formula, space group, system, functional, result
Ni-Au compound Ni7Au, P4/mmm, -3% biaxial strain in the (001) plane, SevenNet-l3i5 (machine-learned potential), ΔE vs. the undeformed cell 13.29 meV atom⁻¹; direction-averaged in-plane stress σip (positive for tension) -6.511 GPa
tetragonal WSi2, I4/mmm, -1.2% uniaxial strain along [001], PET-MAD-S 1.6 (machine-learned potential), ΔE vs. the undeformed cell 2.897 meV atom⁻¹; σ_uniaxial (tensile > 0) -5.764 GPa
GaInAsSb, Pmm2, +4.5% shear strain between [100] and [010], PET-OMat-S (machine-learned potential), ΔE vs. the undeformed cell 3.299 meV atom⁻¹; shearing stress (τ) 0.776 GPa
lithium tantalum niobium oxide Li2TaNbO6, R-3, +1.6% uniaxial strain along [0001], MACE-MPA-0 (machine-learned potential), ΔE vs. the undeformed cell 1.730 meV atom⁻¹; σ_uniaxial (tensile > 0) 3.159 GPa